Cu3Au-type Pt3Zr by optB88-vdW → lowest q = 0 optical phonon frequency ν_opt (minus sign if imaginary) 109.5 cm⁻¹
RbZn2BO3Cl2 (R32), at 6 GPa by DFT (r2SCAN) (remark: without LO-TO splitting) → ω_max(Γ) 1293 cm⁻¹
Zr6HfAl (P-6m2) by rev-vdW-DF2 → electronic DOS in a window of about ±0.2 eV centered on the Fermi energy 0.809 states/eV per atom
Ba2Cu (I4/mmm) by DFT (PBEsol) → formation energy per atom 0.04 eV per atom
Ge2Si3Sn (P3m1) by hybrid DFT (HSE06) → calculated minimum direct band gap 0.606 eV
AlIr4Sc3 (Im-3m) by TPSS → electronic DOS in a window of about ±0.4 eV centered on the Fermi energy 0.218 states/eV per atom
IrPtSi2 (Pmc21) by DFT (PBEsol) → V/N 14.5 Å3/atom
CdInRh2 (Fm-3m) by PBEsol+DMFT → maximum long-time d-shell magnetic moment in the paramagnetic phase 0.054 Bohr magnetons, maximum equal-time d-shell moment 1.116 Bohr magnetons, quasiparticle mass renormalisation 1.177
Al2C2MoTi3 (P3m1) by DFT (r2SCAN) → electronic DOS in a window of about ±0.2 eV centered on the Fermi energy 0.334 states/eV per atom
K2AuCuSe2 (C2/m) by DFT (PBEsol) → formation energy per atom -0.66 eV per atom
CaCd2ZnTe4 (R3m) by SevenNet-l3i5+D3(BJ) (machine-learned potential) → lowest q = 0 optical phonon frequency ν_opt (minus sign if imaginary) 13.31 cm⁻¹
CaCu2GeSi (I4mm) by DFT (PBEsol) → electronic DOS in a window of about ±0.2 eV centered on the Fermi energy 0.303 states/eV per atom, Hill shear modulus 51.49 GPa, polycrystalline Young's modulus (Hill) 130.9 GPa, single-crystal elastic constant C11 176.0 GPa, single-crystal elastic constant C12 28.51 GPa, single-crystal elastic constant C13 70.66 GPa